Calculated properties

Crystal  Method  Remark  Enthalpy of reaction at 298 K [kJ mol⁻¹]
gas-phase reaction CpIn + PH3 → In(PH2) + C5H6  CCSD(T)//ωB97X-D3(BJ)  -  112.3
gas-phase ligand-exchange reaction WOCl4 + GeH4 → WH(O)Cl3 + GeH3Cl  r2SCAN-D4//ωB97X-D3(BJ)  not checked against measurements  22.1